Computed values

compound, symmetry, system, functional, remark, result
21R-SiC, R3m, "Se substituting for Si (site 1 of 7), 14.3% Se", hybrid DFT (HSE06), doubtful, total magnetic moment per cell 0.430 Bohr magnetons; largest on-site spin moment 0.382 Bohr magnetons
Pd4SiP, Fddd, "Pb substituting for Si, 1 in 4", DFT-PBEsol, -, density of electronic states g(E) within roughly 0.4 eV on either side of the Fermi level 0.496 states/eV per atom
tetragonal Pd5AgZn4, "P4/mmm, tetragonal", -, AM05, -, density of electronic states g(E) within roughly 0.2 eV on either side of the Fermi level 0.240 states/eV per atom
tetragonal Cs2MoOCl5, "I4mm, tetragonal", -, hybrid DFT (HSE06), -, calculated E_gap 2.71 eV
Mg2SeTe, R-3m, "(11-20) surface, 12.1 Å film", DFT (r2SCAN), -, surface energy per unit area 0.59 J/m²
monoclinic Zr2CoGe2, "C2/m, monoclinic", -, hybrid DFT (HSE06), doubtful: it includes the strain energy of another functional's geometry, formation energy from the elements -0.71 eV per atom
Nb4V2Mo3, P-3m1, "(11-20) surface, 9.0 Å film", DFT (r2SCAN), doubtful, density of electronic states g(E) within roughly 0.2 eV on either side of the Fermi level 1.067 states/eV per atom
YHBrI, P-3m1, -, HISS+SOC, "doubtful: differences from other cells or methods may come from unequal k-meshes, smearings or other settings", hole conductivity effective mass (directional harmonic mean) 1.092 m_e
BaMgO2, P4/nmm, "(100) surface, 5.9 Å film", DFT-PBEsol, -, surface energy per unit area 0.99 J/m²
orthorhombic Zr2Co2Al, "Immm, orthorhombic", -, HSE12s, -, density of electronic states g(E) within roughly 0.2 eV on either side of the Fermi level 0.605 states/eV per atom
tetragonal Pt5PdZn4, "P4/mmm, tetragonal", "(101) face, 11.1 Å thick film", HISS, -, density of electronic states g(E) within roughly 0.2 eV on either side of the Fermi level 0.313 states/eV per atom
YbF3, -, "slab cut parallel to the (010) plane, thickness ≈ 10 Å", DFT-PBEsol, 4f levels left out, IP 9.25 eV